DFT results

When a two-dimensional crystal of Ga2TeSe in R3m (1 layer) is calculated with PBE+D3(BJ) (remark: doubtful), the ionization energy is 5.08 eV.
When NbSeSBr2 in Cm is calculated with PBE+D3(BJ), the E_f is -0.95 eV/atom.
When a neutral sulfur vacancy (4-fold site) in covellite CuS (36-atom cell) is calculated with LDA, the DOS within ~0.4 eV of E_F is 0.394 states/eV per atom.
When a neutral hafnium vacancy in HfZrO4 in Pban (24-atom cell) is calculated with PBE, the net spin magnetic moment per cell is 4 Bohr magnetons and the largest on-site spin moment is 0.572 Bohr magnetons.